Simulation summary

Pt$_5$PdZn$_4$ (P4/mmm)
functional: BEEF-vdW
volume per atom: 15.1 Å³/atom

Ni$_7$Ag$_2$ (P$\bar{6}$2m), cell parameters taken from Ni$_7$Cu$_2$
functional: BLYP
density of states within about 0.2 eV of the Fermi energy: 1.541 states/eV per atom
DOS spin polarization near E$_F$: -77.24 %
maximum local spin moment: 0.682 μ_B